r2SCAN+rVV10 run on clean TiN(100), reaction [C4H9S]* + WOCl4 → Cl* + [C4H9S]WOCl3* at a full inhibitor layer of butanethiol (bound by BuSH → C4H9S* + ½ H2; 5.6 per nm²), less one molecule per cell,, 1.78 nm² cell (remark: other bonds change too; the reference layer relaxed to a lower form) finished: W–S distance between the reacting atoms in the transition state = 2.32 Å, Cl–Ti distance between the reacting atoms in the transition state = 2.36 Å, W–Cl distance between the reacting atoms in the transition state = 3.21 Å
transition-state theory on rev-vdW-DF2//r2SCAN+rVV10 run on a-HfO2 with a surface OH coverage of 6.7 per nm², (cyclopentadienyl)tris(dimethylamido)zirconium adsorbed on a full inhibitor layer of (dimethylamino)trimethylsilane (bound by SiMe3(NMe2) + H* → SiC3H9* + C2H7N; 2.5 per nm²), less one molecule per cell,, 1.19 nm² cell (remark: not checked against measurements; one patch of a glass that a learned potential made; with estimated vibrations) finished: Arrhenius activation energy E_a,des for desorption of the intact molecule, T = 250 °C = 0.88 eV, log10 of the molecular desorption rate constant in s⁻¹ at 150 °C = 8.6, log10 of the molecular desorption rate constant in s⁻¹ at 250 °C = 10.6, log10 of the molecular desorption rate constant in s⁻¹ at 350 °C = 11.9
r2SCAN+rVV10 run on (110)-oriented W with a (2×1) superstructure of O in threefold hollows (one O per two surface W atoms), bis(ethylcyclopentadienyl)ruthenium adsorbed on a full inhibitor layer of (dimethylamino)trimethylsilane (bound by SiMe3(NMe2) → SiC3H9* + C2H6N*; 1.2 per nm²), less one molecule per cell,, 1.70 nm² cell finished: closest approach of the molecule's H to any surface W atom = 2.84 Å, precursor Ru height above the top non-hydrogen atom of the undisturbed layer = 1.3 Å, adsorbate net charge from Bader analysis = -0.01 e
optB88-vdW//r2SCAN+rVV10 run on bare (111) face of copper, HfI4 adsorbed on a full inhibitor layer of butylphosphonic acid (bound by BuPO3H2 → PC4H10O3* + ½ H2; 5.4 per nm²), less one molecule per cell,, 1.48 nm² cell (remark: not checked against measurements; the reference layer relaxed to a lower form) finished: adsorption energy for molecular (undissociated) adsorption, negative if favourable = -0.53 eV
transition-state theory on rev-vdW-DF2//r2SCAN+rVV10 run on a-SiO2 with a surface OH coverage of 4.1 per nm², reaction C6H6O3P* + H* → C6H6 + HO3P* at a full inhibitor layer of phenylphosphonic acid (bound by PhPO3H2 + OH* → PC6H6O3* + H2O; 3.4 per nm²), 1.45 nm² cell (remark: r2SCAN+rVV10 missed its lab check on layers' densities and losses; one patch of a glass that a learned potential made; other bonds change too; the loss may only thin the layer; the slab has a lower form; with estimated vibrations) finished: lg(r_net / s⁻¹) per site, competing pathways excluded, T = 150 °C = -22.2, lg(r_net / s⁻¹) per site, competing pathways excluded, T = 250 °C = -15.5, lg(r_net / s⁻¹) per site, competing pathways excluded, T = 350 °C = -11.0, lg(r_net / s⁻¹) per site, competing pathways excluded, T = 450 °C = -7.7
HSE06-D3(BJ)//r2SCAN+rVV10 run on wz-CoO(0001) with 5.7 bridging OH nm⁻², as a model of the native oxide on cobalt, reaction [C6H6N]* + MoO2Cl2 → Cl* + [C6H6N]MoO2Cl at a full inhibitor layer of aniline (bound by aniline + OH* → C6H6N* + H2O; 3.6 per nm²), less one molecule per cell,, 1.40 nm² cell (remark: not checked against measurements; an unconfirmed saddle) finished: ΔE‡ relative to the separated reactants = -1.58 eV, E_TS − E_IS, with the adsorbed state as initial state (IS) = 0.59 eV
transition-state theory on r2SCAN+rVV10 run on bare (0001) face of ruthenium, reaction C7H18NSi* + H2 → SiMe3(NEt2) + H* at a full inhibitor layer of (diethylamino)trimethylsilane (bound by SiMe3(NEt2) → SiC7H18N* + ½ H2; 1.9 per nm²), 1.57 nm² cell, gas at 10 Pa (remark: this method missed its lab check on layers' densities and losses; other bonds change too) finished: Arrhenius desorption energy E_des of the gaseous product, T = 250 °C = 0.89 eV, log10 of the pre-exponential of the product desorption step in s⁻¹ at 250 °C = 19.3, log10 k_des (k_des in s⁻¹) for the gaseous product at 250 °C = 10.7
HSE06-D3(BJ)//r2SCAN+rVV10 run on β-Si3N4(0001) with 6.0 OH and 6.0 NH per nm², carrying the product of O-H* + MoCp2H2 → O-MoH(C5H5)2* + H2, H2 adsorbed, 1.50 nm² cell (remark: not checked against measurements; the slab has a lower form) finished: adsorption energy for molecular (undissociated) adsorption, negative if favourable = -0.09 eV
ωB97M-V//r2SCAN+rVV10 run on a-InGaZnO4 with a surface OH coverage of 6.9 per nm², reaction MoF6 → MoF5* + F* (with one of the surface's O pulled off it and onto the Mo), 1.16 nm² cell (remark: not checked against measurements; one patch of a glass that a learned potential made; other bonds change too; the slab has a lower form) finished: energy change of reaction from isolated reactants to adsorbed products = -2.47 eV
transition-state theory on optB88-vdW//r2SCAN+rVV10 (no better than guessing on published processes) run on bare Cu(111) versus amorphous Si2N2O with 1.7 NH2, 3.4 OH and 3.4 NH per nm², initial uptake of methoxo(methyl)bis(methylcyclopentadienyl)hafnium with no inhibitor, precursor at 10 Pa (remark: r2SCAN+rVV10 missed its lab check on sticking probabilities; first steps on ideal surfaces, not a film's selectivity; one patch of a glass that a learned potential made; the limits are for a further step that takes 1 s or no time; the slab has a lower form; this approach missed its lab check on selectivity; uptake on Cu(111) may be too high) finished: lower limit of log10 of the uptake-rate ratio Cu(111)/Si2N2O at 150 °C = -9.9, lower limit of log10 of the uptake-rate ratio Cu(111)/Si2N2O at 250 °C = -8.1, lower limit of log10 of the uptake-rate ratio Cu(111)/Si2N2O at 350 °C = -6.8, upper estimate of log10 of the uptake rate on Cu(111) relative to Si2N2O at 150 °C = -1.7, upper estimate of log10 of the uptake rate on Cu(111) relative to Si2N2O at 250 °C = -1.5, upper estimate of log10 of the uptake rate on Cu(111) relative to Si2N2O at 350 °C = -1.2
transition-state theory on ωB97M-V//r2SCAN+rVV10 run on a-Al2O3 with 7.2 F/nm², tricarbonyl(2,3-dimethylbutadiene)ruthenium adsorbed, 1.11 nm² cell (remark: not checked against measurements; one patch of a glass that a learned potential made; the slab has a lower form) finished: Arrhenius activation energy E_a,des for desorption of the intact molecule, T = 250 °C = 1.05 eV, log10 of the molecular desorption rate constant in s⁻¹ at 150 °C = 6.0, log10 of the molecular desorption rate constant in s⁻¹ at 250 °C = 8.4, log10 of the molecular desorption rate constant in s⁻¹ at 350 °C = 10.0, log10 of the molecular desorption rate constant in s⁻¹ at 450 °C = 11.2
transition-state theory on optB88-vdW//r2SCAN+rVV10 (no better than guessing on published processes) run on amorphous WO3 with 4.1 OH per nm² (a model of tungsten's native oxide) versus amorphous Si3N4 with 4.3 NH2 and 4.3 NH per nm², initial uptake of bis(acetylacetonato)dioxomolybdenum with no inhibitor, precursor at 10 Pa (remark: r2SCAN+rVV10 missed its lab check on sticking probabilities; first steps on ideal surfaces, not a film's selectivity; one patch of a glass that a learned potential made; the slab has a lower form; this approach missed its lab check on selectivity; uptake on Si3N4 may be too low; uptake on oxidised W is rough) finished: log10 of the uptake rate on oxidised W over that on Si3N4 at 150 °C = 0.0, log10 of the uptake rate on oxidised W over that on Si3N4 at 250 °C = -0.7
transition-state theory on optB88-vdW//r2SCAN+rVV10 run on hydroxylated (0001) surface of hexagonal La2O3 with 10.0 OH groups per nm², reaction Ru(tmm)(CO)3 → RuC7H6O3* (in which the surface's O-H bond parts; Ru(tmm)(CO)3 = tricarbonyl(trimethylenemethane)ruthenium) at a full inhibitor layer of aniline (bound by aniline + OH* → C6H6N* + H2O; 3.3 per nm²), 1.20 nm² cell, gas at 10 Pa (remark: not checked against measurements; includes a rearrangement of the surface; other bonds change too; the inhibitors move aside, over an unknown barrier; the slab has a lower form; the surface has many forms, and lower ones may exist; with estimated vibrations) finished: lg(r_net / s⁻¹) per site, competing pathways excluded, T = 150 °C = -13.3, lg(r_net / s⁻¹) per site, competing pathways excluded, T = 250 °C = -11.0, lg(r_net / s⁻¹) per site, competing pathways excluded, T = 350 °C = -10.2
transition-state theory on r2SCAN+rVV10 run on a-MoO3 with 4.1 OH/nm² (Mo native oxide model), reaction O-H* + MoO2Cl2 → O-MoO2Cl* + HCl at a full inhibitor layer of ethanol (bound by EtOH + OH* → C2H5O* + H2O; 3.4 per nm²), 1.46 nm² cell, gas at 10 Pa (remark: not checked against measurements; from a constrained structure, not a true saddle; one patch of a glass that a learned potential made; with estimated vibrations) finished: lg(A/s⁻¹) for the forward reaction of the adsorbed reactant, T = 400 °C = 13.2, log10 of the surface reaction rate constant relative to the adsorbed state, k in s⁻¹, T = 400 °C = 5.8
r2SCAN+rVV10 run on distorted cubic TaN(100), bare, reaction MoO2Br2 → MoO2Br* + Br*, 1.54 nm² cell (remark: a structure isn't fully relaxed; other bonds change too; the ideal slab's distortion is peculiar to this cell) finished: QTAIM charge of the reacting Ta atom at the transition state = 2.02 e, QTAIM charge of the reacting Mo atom at the transition state = 1.03 e, QTAIM charge of the reacting Br atom at the transition state = -0.60 e
transition-state theory on rev-vdW-DF2//r2SCAN+rVV10 run on Si(100)-(2×1):Cl with one Cl per dimer atom, reaction RuCp2 → Ru(C5H5)* + C5H5* (opening one of the surface's Si-Si bonds; RuCp2 = bis(cyclopentadienyl)ruthenium), 1.18 nm² cell, gas at 10 Pa (remark: this method missed its lab check on sticking probabilities; with estimated vibrations) finished: log10 of the surface reaction rate constant relative to the adsorbed state, k in s⁻¹, T = 250 °C = -22.5